| Formula | Symmetry | Case | Functional | Remark | Mean outward displacement of first-shell atoms from the defect site [Å] | Maximum change in position of a host atom [Å] |
|---|---|---|---|---|---|---|
| Mo6AlSi | Pm-3 | point defect Mo(Al)^{×}, 32-atom supercell | GGA-PBE | - | 0.015 | 0.018 |
| Sb4Se3Te3 | P-1 | neutral Sb vacancy (site 2 of 2), 30-atom cell | GGA-PBEsol | - | 0.073 | 0.428 |
| Ge3Si3N8 | Imm2 | neutral N vacancy (site 3 of 4), 28-atom cell | GGA-PBE | - | 0.008 | 0.149 |
| SnSiGe2 | P1 | point defect V(Si)^{×} (site 2 of 3), 24-atom supercell | LDA | - | -0.538 | 2.135 |
| ScInAlGaO6 | R3 | point defect Al(Ga)^{×}, 40-atom supercell | GGA-PBEsol | - | -0.058 | 0.069 |
| Sn2Si3C5 | Cm | point defect V(Sn)^{×} (site 1 of 2), 30-atom supercell | GGA-PBE | - | 0.076 | 0.188 |
| rocksalt LaSe | - | point defect V(La)^{×}, 32-atom supercell | LDA | - | -0.035 | 0.035 |
| MgZn2Te3 | P-4m2 | point defect V(Zn)^{×} (site 1 of 2), 24-atom supercell | GGA-PBEsol | - | -0.201 | 0.259 |
| Si3C2Ge | Pmm2 | point defect V(Si)^{×} (site 1 of 4), 24-atom supercell | GGA-PBEsol | - | 0.019 | 1.887 |
| Ta3NbS8 | C2/m | point defect V(Ta)^{×} (site 2 of 2), 24-atom supercell | PBE+D3(BJ) | - | -0.053 | 0.219 |
| NbVO5 | Cc | point defect Vac(Nb)^{×}, 28-atom supercell | GGA-PBE | - | 0.100 | 0.401 |
| Na3CaYSe4 | P-43m | neutral Ca-on-Na antisite, 36-atom cell | r²SCAN | - | -0.011 | 0.152 |
| Sn2SSe3 | P3m1 | point defect S(Sn)^{×} (next to 6 Se), 24-atom supercell | PBE+D3(BJ) | - | -0.102 | 0.109 |
| MgCd2ZnO4 | R3m | neutral Mg-on-Cd antisite (site 2 of 2), 32-atom cell | GGA-PBEsol | - | -0.178 | 0.225 |
| Ga3AlN4 | P3m1 | point defect Ga(Al)^{×}, 32-atom supercell | GGA-PBE | - | 0.050 | 0.060 |
| YAuCu4 | F-43m | neutral Y-on-Cu antisite, 24-atom cell | GGA-PBE | - | 0.108 | 0.143 |
| HfZr3C4 | Pm-3m | point defect V(C)^{×} (next to 2 Hf and 4 Zr), 32-atom supercell | r²SCAN | - | 0.084 | 0.099 |
| corundum-type Ga2O3 | - | point defect V(O)^{×}, 40-atom supercell | GGA-PBEsol | - | -0.086 | 0.294 |
| TiTaAlC | P6_3mc | point defect Ta(Ti)^{×}, 32-atom supercell | GGA-PBE | - | 0.014 | 0.022 |
| Ca2NF | R-3m | point defect V(N)^{×}, 28-atom supercell | GGA-PBE | - | 0.118 | 0.332 |
| cubic Laves phase ScIr2 | - | point defect V(Sc)^{×}, 24-atom supercell | GGA-PBEsol | - | -0.041 | 0.263 |
| NaCuSe | P4/nmm | point defect V(Se)^{×}, 24-atom supercell | GGA-PBEsol | - | -0.349 | 1.162 |
| LiBr | P63/mmc | neutral Li vacancy, 48-atom cell | GGA-PBE | - | 0.090 | 0.256 |
| Ge2SiN4 | Pm | point defect Si(Ge)^{×} (site 2 of 4), 28-atom supercell | GGA-PBEsol | - | -0.078 | 0.085 |
| PtCuAl3 | P3m1 | point defect V(Cu)^{×}, 30-atom supercell | GGA-PBE | - | -0.044 | 0.113 |
| ZrSeTe | P3m1 | point defect V(Se)^{×}, 27-atom supercell | r2SCAN+D3(BJ) | - | 0.353 | 0.354 |
| TiTaN2 | P-3m1 | point defect V(N)^{×}, 36-atom supercell | GGA-PBE | - | 0.050 | 0.087 |
| Mg2Zr3O8 | P6_3mc | point defect Mg(Zr)^{×}, 26-atom supercell | r²SCAN | - | 0.017 | 0.286 |
| Mg2TiGeO6 | R3 | point defect Mg(Ti)^{×}, 40-atom supercell | GGA-PBE | - | 0.086 | 0.116 |
| wurtzite SiGe | P63mc | neutral Ge vacancy, 36-atom cell | r²SCAN | - | -0.190 | 0.264 |
| HfZrSi2O8 | I-4m2 | point defect V(Si)^{×} (site 1 of 2), 36-atom supercell | GGA-PBE | - | 0.073 | 0.111 |
| Na2MnCoAs2 | P-4m2 | neutral Mn vacancy, 24-atom cell | GGA-PBEsol | doubtful | -0.168 | 0.247 |